Computed values

| Crystal | Theory | Remark | Valence-band edge of the film above that of the substrate [eV] | Conduction-band edge of the film above that of the substrate [eV] |
|---|---|---|---|---|
| F-43m CdS(100) on P212121 As2O5(100) | r²SCAN+rVV10 with HSE06 band edges | - | 1.54 | -0.135 |
| Cu₃NbS₄(110) on a Cr₂O₃(011̄2) substrate | r²SCAN+rVV10 with HSE06 band edges | - | 1.30 | -0.667 |
| Fm-3m LiCl(100) on P63/mmc MoTe2(0001), fit 2 | r²SCAN+rVV10 with HSE06 band edges | - | -2.91 | 3.78 |
| BaCl₂(001) on a hexagonal MoTe₂(0001) substrate | r²SCAN+rVV10 with HSE06 band edges | - | -2.01 | 3.03 |
| RuP₂(010) on a hexagonal BN(0001) substrate | r²SCAN+rVV10 with HSE06 band edges | - | 0.733 | -3.74 |
| Fm-3m K2S(110) on R-3c Cr2O3(01-12) | r²SCAN+rVV10 with HSE06 band edges | - | 0.720 | -0.469 |
| ThO₂(111) on a hexagonal CdS(101̄0) substrate | r²SCAN+rVV10 with HSE06 band edges | - | -1.28 | 2.56 |
| SrIn₂P₂(0001) on a rhombohedral Al₂O₃(011̄2) substrate, fit 2 | r²SCAN+rVV10 with HSE06 band edges | - | 4.65 | -2.55 |
| WSe₂(0001) on a BaSi₂O₅(100) substrate | r²SCAN+rVV10 with HSE06 band edges | - | 1.07 | -4.20 |
| Lu₂O₃(110) on a Li₂Se(110) substrate | r²SCAN+rVV10 with HSE06 band edges | - | -1.77 | 0.266 |
| Sb₂Se₃(100) on a LaRhO₃(001) substrate | r²SCAN+rVV10 with HSE06 band edges | - | 0.289 | -0.516 |
| CuBr(110) on a Cu₂GeSe₃(010) substrate | r²SCAN+rVV10 with HSE06 band edges | - | -0.596 | 1.11 |
| La₃TaO₇(100) on a NaInSe₂(011̄2) substrate | r²SCAN+rVV10 with HSE06 band edges | - | 0.886 | 4.03 |
| SmSI(0001) on a rhombohedral Al₂O₃(011̄2) substrate, fit 2 | r²SCAN+rVV10 with HSE06 band edges | 4f levels left out | 1.52 | -3.50 |
| Pa-3 RuSe2(100) on Fm-3m MgO(100) | r²SCAN+rVV10 with HSE06 band edges | - | 0.728 | -4.74 |
| I4/mmm Ba2SnO4(001) on C2/m Ga2O3(100) | r²SCAN+rVV10 with HSE06 band edges | - | 0.921 | 1.18 |